Calculated properties

According to DFT (r2SCAN), ScSrSi4N7 (P63mc, #186) has a one-dimensional rms displacement of Sr atoms at 0 K of 0.041 Å, a one-dimensional rms displacement of Sc atoms at 0 K of 0.039 Å, a one-dimensional rms displacement of Si atoms at 0 K of 0.039 Å and a one-dimensional rms displacement of N atoms at 0 K of 0.052 Å.
According to r2SCAN+rVV10, plumboselite (Pb3O5Se) has a one-dimensional rms displacement of Pb atoms at 0 K of 0.036 Å, a one-dimensional rms displacement of Se atoms at 0 K of 0.041 Å and a one-dimensional rms displacement of O atoms at 0 K of 0.066 Å.
At the DFT (r2SCAN) level, VAlO4 (C2/m, #12) shows a one-dimensional rms displacement of Al atoms at 0 K of 0.043 Å, a one-dimensional rms displacement of V atoms at 0 K of 0.035 Å and a one-dimensional rms displacement of O atoms at 0 K of 0.055 Å.
At the r2SCAN+U level, MnPdTeO6 (P-31c) shows a one-dimensional rms displacement of Mn atoms at 0 K of 0.044 Å, a one-dimensional rms displacement of Pd atoms at 0 K of 0.029 Å, a one-dimensional rms displacement of Te atoms at 0 K of 0.029 Å and a one-dimensional rms displacement of O atoms at 0 K of 0.053 Å.
According to DFT (r2SCAN), GdLiCl4 (I41/a, #88) has a one-dimensional rms displacement of Li atoms at 0 K of 0.097 Å, a one-dimensional rms displacement of Gd atoms at 0 K of 0.038 Å and a one-dimensional rms displacement of Cl atoms at 0 K of 0.061 Å.
According to DFT (r2SCAN), Rh2YSi2 (I4/mmm, #139) has a one-dimensional rms displacement of Y atoms at 0 K of 0.038 Å, a one-dimensional rms displacement of Rh atoms at 0 K of 0.032 Å and a one-dimensional rms displacement of Si atoms at 0 K of 0.045 Å.
At the DFT (r2SCAN) level, pyrochlore Pt2Y2O7 shows a one-dimensional rms displacement of Y atoms at 0 K of 0.035 Å, a one-dimensional rms displacement of Pt atoms at 0 K of 0.024 Å and a one-dimensional rms displacement of O atoms at 0 K of 0.051 Å.
At the DFT (r2SCAN) level, CeLi8O6 (R-3, #148) shows a one-dimensional rms displacement of Li atoms at 0 K of 0.084 Å, a one-dimensional rms displacement of Ce atoms at 0 K of 0.031 Å and a one-dimensional rms displacement of O atoms at 0 K of 0.060 Å.
At the DFT (r2SCAN) level, IrP2O7 (P-1) shows a one-dimensional rms displacement of Ir atoms at 0 K of 0.026 Å, a one-dimensional rms displacement of P atoms at 0 K of 0.039 Å and a one-dimensional rms displacement of O atoms at 0 K of 0.057 Å.
According to r2SCAN+U, CoPtF6 (P-31c) has a one-dimensional rms displacement of Co atoms at 0 K of 0.042 Å, a one-dimensional rms displacement of Pt atoms at 0 K of 0.029 Å and a one-dimensional rms displacement of F atoms at 0 K of 0.061 Å.
At the DFT (r2SCAN) level, TaO2 (Pbca) shows a one-dimensional rms displacement of Ta atoms at 0 K of 0.026 Å and a one-dimensional rms displacement of O atoms at 0 K of 0.053 Å.
According to r2SCAN+rVV10, CrAgTe2 (R3m, #160) has a one-dimensional rms displacement of Ag atoms at 0 K of 0.055 Å, a one-dimensional rms displacement of Cr atoms at 0 K of 0.045 Å and a one-dimensional rms displacement of Te atoms at 0 K of 0.039 Å.